DFT results

We ran r2SCAN+rVV10 on C$_{4}$H$_{14}$F$_{5}$InN$_{2}$ (Ibam, #72) and found that its bulk modulus divided by modulus of rigidity is 2.50, its longitudinal sound velocity v$_{L}$ is 4.68 km/s, its transverse wave speed c$_{T}$ is 2.39 km/s, its average sound velocity is 2.68 km/s, its Debye temp. is 394 K and its minimal lattice thermal conductivity (k$_{min}$) is 1.3 W m⁻¹ K⁻¹.

We ran r2SCAN+U on BaSrCoF$_{6}$ (P-31c, #163) and found that its bulk modulus divided by modulus of rigidity is 3.02, its longitudinal sound velocity v$_{L}$ is 4.35 km/s, its transverse wave speed c$_{T}$ is 2.08 km/s, its average sound velocity is 2.34 km/s, its Debye temp. is 266 K and its minimal lattice thermal conductivity (k$_{min}$) is 0.69 W m⁻¹ K⁻¹.

When Sr$_{2}$SnTe$_{4}$ (Ama2, #40) is calculated with r2SCAN+rVV10, the bulk modulus divided by modulus of rigidity is 1.97, the longitudinal sound velocity v$_{L}$ is 2.84 km/s, the transverse wave speed c$_{T}$ is 1.56 km/s, the average sound velocity is 1.74 km/s, the Debye temp. is 156 K and the minimal lattice thermal conductivity (k$_{min}$) is 0.30 W m⁻¹ K⁻¹.

We ran DFT-r2SCAN on CaZr$_{2}$Zn$_{3}$ (P4/mmm, #123) (remark: metallic, and in good metals electrons carry most of the heat) and found that its bulk modulus divided by modulus of rigidity is 1.88, its longitudinal sound velocity v$_{L}$ is 4.80 km/s, its transverse wave speed c$_{T}$ is 2.68 km/s, its average sound velocity is 2.98 km/s, its Debye temp. is 327 K and its minimal lattice thermal conductivity (k$_{min}$) is 0.77 W m⁻¹ K⁻¹.

We ran DFT-r2SCAN on V$_{2}$CuSb$_{3}$ (P-4m2, #115) (remark: metallic, and in good metals electrons carry most of the heat) and found that its bulk modulus divided by modulus of rigidity is 1.54, its longitudinal sound velocity v$_{L}$ is 5.06 km/s, its transverse wave speed c$_{T}$ is 2.98 km/s, its average sound velocity is 3.30 km/s, its Debye temp. is 372 K and its minimal lattice thermal conductivity (k$_{min}$) is 0.88 W m⁻¹ K⁻¹.

When Tb$_{4}$RhIn (F-43m, #216) is calculated with DFT-r2SCAN (remark: metallic, and in good metals electrons carry most of the heat), the bulk modulus divided by modulus of rigidity is 2.01, the longitudinal sound velocity v$_{L}$ is 3.49 km/s, the transverse wave speed c$_{T}$ is 1.91 km/s, the average sound velocity is 2.13 km/s, the Debye temp. is 213 K and the minimal lattice thermal conductivity (k$_{min}$) is 0.46 W m⁻¹ K⁻¹.

When Ag3AsO4 (C2/c) is calculated with DFT-r2SCAN, the bulk modulus divided by modulus of rigidity is 5.42, the longitudinal sound velocity v$_{L}$ is 3.77 km/s, the transverse wave speed c$_{T}$ is 1.45 km/s, the average sound velocity is 1.64 km/s, the Debye temp. is 200 K and the minimal lattice thermal conductivity (k$_{min}$) is 0.62 W m⁻¹ K⁻¹.

When MgRh$_{3}$Ga$_{2}$ (P4/mmm, #123) is calculated with DFT-r2SCAN (remark: metallic, and in good metals electrons carry most of the heat), the bulk modulus divided by modulus of rigidity is 1.92, the longitudinal sound velocity v$_{L}$ is 5.62 km/s, the transverse wave speed c$_{T}$ is 3.11 km/s, the average sound velocity is 3.47 km/s, the Debye temp. is 430 K and the minimal lattice thermal conductivity (k$_{min}$) is 1.1 W m⁻¹ K⁻¹.

When NiRu$_{3}$P$_{4}$ (Pm, #6) is calculated with DFT-r2SCAN (remark: metallic, and in good metals electrons carry most of the heat), the bulk modulus divided by modulus of rigidity is 2.14, the longitudinal sound velocity v$_{L}$ is 6.57 km/s, the transverse wave speed c$_{T}$ is 3.53 km/s, the average sound velocity is 3.94 km/s, the Debye temp. is 495 K and the minimal lattice thermal conductivity (k$_{min}$) is 1.4 W m⁻¹ K⁻¹.

When alpha-Sr$_{2}$VO$_{4}$ (I4/mmm, #139) is calculated with r2SCAN+U, the bulk modulus divided by modulus of rigidity is 1.76, the longitudinal sound velocity v$_{L}$ is 6.64 km/s, the transverse wave speed c$_{T}$ is 3.77 km/s, the average sound velocity is 4.20 km/s, the Debye temp. is 526 K and the minimal lattice thermal conductivity (k$_{min}$) is 1.4 W m⁻¹ K⁻¹.

When LaPd$_{3}$B (P4mm, #99) is calculated with DFT-r2SCAN (remark: metallic, and in good metals electrons carry most of the heat), the bulk modulus divided by modulus of rigidity is 3.33, the longitudinal sound velocity v$_{L}$ is 4.61 km/s, the transverse wave speed c$_{T}$ is 2.14 km/s, the average sound velocity is 2.41 km/s, the Debye temp. is 281 K and the minimal lattice thermal conductivity (k$_{min}$) is 0.76 W m⁻¹ K⁻¹.

We ran DFT-r2SCAN on Ba$_{3}$Pt$_{7}$Cu$_{2}$ (R-3m, #166) (remark: metallic, and in good metals electrons carry most of the heat) and found that its bulk modulus divided by modulus of rigidity is 2.63, its longitudinal sound velocity v$_{L}$ is 3.74 km/s, its transverse wave speed c$_{T}$ is 1.88 km/s, its average sound velocity is 2.11 km/s, its Debye temp. is 233 K and its minimal lattice thermal conductivity (k$_{min}$) is 0.57 W m⁻¹ K⁻¹.

We ran r2SCAN+rVV10 on CaZnBi$_{2}$ (I4/mmm, #139) (remark: metallic, and in good metals electrons carry most of the heat) and found that its bulk modulus divided by modulus of rigidity is 2.10, its longitudinal sound velocity v$_{L}$ is 2.92 km/s, its transverse wave speed c$_{T}$ is 1.58 km/s, its average sound velocity is 1.76 km/s, its Debye temp. is 175 K and its minimal lattice thermal conductivity (k$_{min}$) is 0.37 W m⁻¹ K⁻¹.

We ran DFT-r2SCAN on Sc$_{4}$AgZn$_{3}$ (P4/mmm, #123) (remark: metallic, and in good metals electrons carry most of the heat) and found that its bulk modulus divided by modulus of rigidity is 1.86, its longitudinal sound velocity v$_{L}$ is 5.19 km/s, its transverse wave speed c$_{T}$ is 2.90 km/s, its average sound velocity is 3.23 km/s, its Debye temp. is 362 K and its minimal lattice thermal conductivity (k$_{min}$) is 0.86 W m⁻¹ K⁻¹.

We ran DFT-r2SCAN on Sr$_{2}$Rh$_{3}$Ge (R-3m, #166) (remark: metallic, and in good metals electrons carry most of the heat) and found that its bulk modulus divided by modulus of rigidity is 2.43, its longitudinal sound velocity v$_{L}$ is 4.55 km/s, its transverse wave speed c$_{T}$ is 2.35 km/s, its average sound velocity is 2.63 km/s, its Debye temp. is 293 K and its minimal lattice thermal conductivity (k$_{min}$) is 0.72 W m⁻¹ K⁻¹.

We ran DFT-r2SCAN on Ti5Pd3 (P4/mmm) (remark: metallic, and in good metals electrons carry most of the heat) and found that its bulk modulus divided by modulus of rigidity is 2.71, its longitudinal sound velocity v$_{L}$ is 5.57 km/s, its transverse wave speed c$_{T}$ is 2.77 km/s, its average sound velocity is 3.11 km/s, its Debye temp. is 368 K and its minimal lattice thermal conductivity (k$_{min}$) is 0.98 W m⁻¹ K⁻¹.

When FePd$_{5}$As (P4/mmm, #123) is calculated with DFT-r2SCAN (remark: metallic, and in good metals electrons carry most of the heat), the bulk modulus divided by modulus of rigidity is 2.57, the longitudinal sound velocity v$_{L}$ is 5.04 km/s, the transverse wave speed c$_{T}$ is 2.55 km/s, the average sound velocity is 2.86 km/s, the Debye temp. is 343 K and the minimal lattice thermal conductivity (k$_{min}$) is 0.92 W m⁻¹ K⁻¹.

We ran r2SCAN+rVV10 on PdPtS4 (C2/m) and found that its bulk modulus divided by modulus of rigidity is 1.96, its longitudinal sound velocity v$_{L}$ is 3.56 km/s, its transverse wave speed c$_{T}$ is 1.96 km/s, its average sound velocity is 2.19 km/s, its Debye temp. is 241 K and its minimal lattice thermal conductivity (k$_{min}$) is 0.57 W m⁻¹ K⁻¹.

When Sc3Ir4Zn (P4/mmm) is calculated with DFT-r2SCAN (remark: metallic, and in good metals electrons carry most of the heat), the bulk modulus divided by modulus of rigidity is 2.10, the longitudinal sound velocity v$_{L}$ is 4.93 km/s, the transverse wave speed c$_{T}$ is 2.66 km/s, the average sound velocity is 2.97 km/s, the Debye temp. is 352 K and the minimal lattice thermal conductivity (k$_{min}$) is 0.91 W m⁻¹ K⁻¹.

When PtInSn (F-43m, #216) is calculated with DFT-r2SCAN (remark: metallic, and in good metals electrons carry most of the heat), the bulk modulus divided by modulus of rigidity is 3.21, the longitudinal sound velocity v$_{L}$ is 3.78 km/s, the transverse wave speed c$_{T}$ is 1.77 km/s, the average sound velocity is 2.00 km/s, the Debye temp. is 212 K and the minimal lattice thermal conductivity (k$_{min}$) is 0.52 W m⁻¹ K⁻¹.

We ran DFT-r2SCAN on Ni2ZnB (C2/m) (remark: metallic, and in good metals electrons carry most of the heat) and found that its bulk modulus divided by modulus of rigidity is 2.57, its longitudinal sound velocity v$_{L}$ is 6.00 km/s, its transverse wave speed c$_{T}$ is 3.04 km/s, its average sound velocity is 3.40 km/s, its Debye temp. is 472 K and its minimal lattice thermal conductivity (k$_{min}$) is 1.5 W m⁻¹ K⁻¹.

When CrMn$_{3}$Pd$_{12}$ (P4/mmm, #123) is calculated with DFT-r2SCAN (remark: metallic, and in good metals electrons carry most of the heat), the bulk modulus divided by modulus of rigidity is 2.96, the longitudinal sound velocity v$_{L}$ is 4.75 km/s, the transverse wave speed c$_{T}$ is 2.29 km/s, the average sound velocity is 2.58 km/s, the Debye temp. is 312 K and the minimal lattice thermal conductivity (k$_{min}$) is 0.86 W m⁻¹ K⁻¹.

When C$_{12}$H$_{12}$N$_{4}$NiO$_{4}$ (Fddd, #70) is calculated with r2SCAN+rVV10, the bulk modulus divided by modulus of rigidity is 5.27, the longitudinal sound velocity v$_{L}$ is 4.21 km/s, the transverse wave speed c$_{T}$ is 1.64 km/s, the average sound velocity is 1.86 km/s, the Debye temp. is 257 K and the minimal lattice thermal conductivity (k$_{min}$) is 0.90 W m⁻¹ K⁻¹.

We ran DFT-r2SCAN on Sr$_{3}$Cu$_{2}$RhO$_{9}$ (P-3m1, #164) and found that its bulk modulus divided by modulus of rigidity is 2.13, its longitudinal sound velocity v$_{L}$ is 6.41 km/s, its transverse wave speed c$_{T}$ is 3.45 km/s, its average sound velocity is 3.85 km/s, its Debye temp. is 505 K and its minimal lattice thermal conductivity (k$_{min}$) is 1.4 W m⁻¹ K⁻¹.

We ran DFT-r2SCAN on La$_{2}$O$_{2}$Se (P-3m1, #164) and found that its bulk modulus divided by modulus of rigidity is 1.93, its longitudinal sound velocity v$_{L}$ is 5.15 km/s, its transverse wave speed c$_{T}$ is 2.85 km/s, its average sound velocity is 3.17 km/s, its Debye temp. is 344 K and its minimal lattice thermal conductivity (k$_{min}$) is 0.80 W m⁻¹ K⁻¹.

When Mg5Rh6Ga (Immm) is calculated with DFT-r2SCAN (remark: metallic, and in good metals electrons carry most of the heat), the bulk modulus divided by modulus of rigidity is 1.92, the longitudinal sound velocity v$_{L}$ is 5.52 km/s, the transverse wave speed c$_{T}$ is 3.06 km/s, the average sound velocity is 3.41 km/s, the Debye temp. is 416 K and the minimal lattice thermal conductivity (k$_{min}$) is 1.1 W m⁻¹ K⁻¹.

We ran DFT-r2SCAN on Sc4Ni2PtZn (R-3m) (remark: metallic, and in good metals electrons carry most of the heat) and found that its bulk modulus divided by modulus of rigidity is 2.57, its longitudinal sound velocity v$_{L}$ is 4.99 km/s, its transverse wave speed c$_{T}$ is 2.52 km/s, its average sound velocity is 2.83 km/s, its Debye temp. is 329 K and its minimal lattice thermal conductivity (k$_{min}$) is 0.85 W m⁻¹ K⁻¹.

We ran DFT-r2SCAN on Sc4IrZnGa2 (R-3m) (remark: metallic, and in good metals electrons carry most of the heat) and found that its bulk modulus divided by modulus of rigidity is 1.99, its longitudinal sound velocity v$_{L}$ is 5.03 km/s, its transverse wave speed c$_{T}$ is 2.76 km/s, its average sound velocity is 3.07 km/s, its Debye temp. is 349 K and its minimal lattice thermal conductivity (k$_{min}$) is 0.85 W m⁻¹ K⁻¹.

When Zn$_{4}$B$_{6}$O$_{13}$ (I-43m, #217) is calculated with DFT-r2SCAN, the bulk modulus divided by modulus of rigidity is 2.11, the longitudinal sound velocity v$_{L}$ is 8.76 km/s, the transverse wave speed c$_{T}$ is 4.72 km/s, the average sound velocity is 5.27 km/s, the Debye temp. is 753 K and the minimal lattice thermal conductivity (k$_{min}$) is 2.3 W m⁻¹ K⁻¹.

We ran DFT-r2SCAN on Sc$_{2}$HfNi$_{3}$ (Cmmm, #65) (remark: metallic, and in good metals electrons carry most of the heat) and found that its bulk modulus divided by modulus of rigidity is 2.75, its longitudinal sound velocity v$_{L}$ is 4.86 km/s, its transverse wave speed c$_{T}$ is 2.40 km/s, its average sound velocity is 2.70 km/s, its Debye temp. is 320 K and its minimal lattice thermal conductivity (k$_{min}$) is 0.86 W m⁻¹ K⁻¹.

When WPt2Si3 (Pmc21) is calculated with DFT-r2SCAN (remark: metallic, and in good metals electrons carry most of the heat), the bulk modulus divided by modulus of rigidity is 2.04, the longitudinal sound velocity v$_{L}$ is 5.37 km/s, the transverse wave speed c$_{T}$ is 2.93 km/s, the average sound velocity is 3.26 km/s, the Debye temp. is 396 K and the minimal lattice thermal conductivity (k$_{min}$) is 1.0 W m⁻¹ K⁻¹.

When MnTi(PO$_{4}$)$_{2}$ (P2$_{1}$/m, #11) is calculated with r2SCAN+U, the bulk modulus divided by modulus of rigidity is 1.32, the longitudinal sound velocity v$_{L}$ is 5.61 km/s, the transverse wave speed c$_{T}$ is 3.45 km/s, the average sound velocity is 3.80 km/s, the Debye temp. is 492 K and the minimal lattice thermal conductivity (k$_{min}$) is 1.3 W m⁻¹ K⁻¹.